First-principles data

formula  symmetry  system  theory  remark  result
diamond cubic Si  Fd-3m  interstitial N, charge +1  r2SCAN  such values missed their lab check; one k-point can split like atoms by about 0.3 eV; the frozen core may make Si's shifts 10 to 20% too large  Si 2p binding energy shift relative to defect-free bulk in the initial-state approximation (single atom 1.7 Å from the defect centre) 1.40 eV; mean initial-state Si 2p binding energy shift of 2 atoms at 1.8 Å from the defect centre, relative to the pristine crystal 1.03 eV; mean initial-state Si 2p binding energy shift of 4 atoms at 3.3 Å from the defect centre, relative to the pristine crystal 0.15 eV; mean initial-state Si 2p binding energy shift of 2 atoms at 3.4 Å from the defect centre, relative to the pristine crystal 0.35 eV; initial-state Si 2p core-level binding energy shift relative to the pristine crystal, averaged over 2 atoms at 3.7 Å from the defect center (lower value of 2 inequivalent site types at that distance) 0.18 eV; silicon 2p initial-state chemical shift in binding energy, referenced to the perfect lattice and averaged over the 2 atoms in the higher-valued of 2 distinct sets lying 3.7 Å from the centre of the defect 0.57 eV
beta-silicon nitride  P6_3/m  complex formed by a hydrogen interstitial and substitutional titanium on the silicon site, charge state +1  r2SCAN  such values missed their lab check; the frozen core may make Si's shifts 10 to 20% too large  initial-state Si 2p core-level binding energy shift relative to pristine bulk for an atom 2.5 Å from the defect center (3rd highest value among 3 inequivalent site types at that distance) 0.54 eV; Si 2p BE(defective) − BE(pristine), initial state only, single atom, 2nd highest value of 3 kinds of site at 2.5 Å from the defect centre 0.75 eV; silicon 2p initial-state core-level shift (CLS) in binding energy with respect to the pristine crystal, for the one atom with the highest value among 3 inequivalent types 2.5 Å from the center of the defect 0.83 eV; mean initial-state Si 2p binding energy shift of 2 atoms at 3.3 Å from the defect centre, relative to the pristine crystal 0.64 eV; Si 2p binding energy shift relative to defect-free bulk in the initial-state approximation (single atom 3.7 Å from the defect centre) 0.38 eV; Si 2p binding energy shift relative to defect-free bulk in the initial-state approximation (single atom 4.0 Å from the defect centre) 0.39 eV
alpha-quartz SiO2  P3221  As on Si's site next to F on O's site, charge -2  r2SCAN  such values missed their lab check; the frozen core may make Si's shifts 10 to 20% too large  Si 2p binding energy shift relative to defect-free bulk in the initial-state approximation (single atom 2.7 Å from the defect centre) -1.80 eV; Si 2p binding energy shift relative to defect-free bulk in the initial-state approximation (single atom 3.2 Å from the defect centre) -2.02 eV; Si 2p binding energy shift relative to defect-free bulk in the initial-state approximation (single atom 4.1 Å from the defect centre) -1.66 eV
4H-silicon carbide  -  complex formed by a carbon self-interstitial and substitutional phosphorus on the silicon site, 4H, q = -1, Si site (4 × C at 1.89–1.90 Å)  r2SCAN  such values missed their lab check; the frozen core may make Si's shifts 10 to 20% too large  Si 2p binding energy shift relative to defect-free bulk in the initial-state approximation (single atom 2.3 Å from the defect centre) -0.57 eV; Si 2p binding energy shift relative to defect-free bulk in the initial-state approximation (single atom 2.7 Å from the defect centre) -0.58 eV; Si 2p binding energy shift relative to defect-free bulk in the initial-state approximation (single atom 2.8 Å from the defect centre) -0.65 eV; Si 2p binding energy shift relative to defect-free bulk in the initial-state approximation (single atom 3.1 Å from the defect centre) -0.68 eV; mean initial-state Si 2p binding energy shift of 2 atoms at 3.2 Å from the defect centre, relative to the pristine crystal -0.51 eV; mean initial-state Si 2p binding energy shift of 2 atoms at 3.6 Å from the defect centre, relative to the pristine crystal -0.31 eV